BEEF-vdW, on RPBE's structures run on Ni6Rh3Sb7Te5 [P31m], (0001) surface, slab: large finished: CH3 adsorption energy (BEEF-vdW) = 0.83 eV